First-principles data

EV93 gives the Fe₂Co₃Pt₄ (0 0 1) surface (C2/m, no. 12) (15.0 Å thick film) a net magnetic moment of 1.47 μB per atom.
r2SCAN gives the RuCrO₄ (1 0 0) surface (Cmmm, no. 65) (12.6 Å thick film) (remark: doubtful) a net magnetic moment of 0.35 μB per atom.
HSE06 gives the (0 1 0) surface plane of KMnF₄ (potassium tetrafluoromanganate(III)) (P2₁/c, no. 14) (7.7 Å thick film) a net magnetic moment of 0.67 μB per atom.
HSE06 predicts that NiAgCu₄ (P-3m1, no. 164) has a net magnetic moment of 0.16 μB per atom.
HSE12s predicts that the CoNiZnGe (1 1 0) surface (F-43m, no. 216) (4.0 Å thick film) has a net magnetic moment of 0.46 μB per atom.
HSE06 predicts that the RuFe₂Al₃ (1 1 0) surface (P4/mmm, no. 123) (8.2 Å thick film) has a net magnetic moment of 0.91 μB per atom.
r2SCAN gives MnSn₄Se₅ (I4, no. 79) a net magnetic moment of 0.50 μB per atom.
HSE06 gives Hf₂TiCrN₄ (I-4m2, no. 119) a net magnetic moment of 0.40 μB per atom.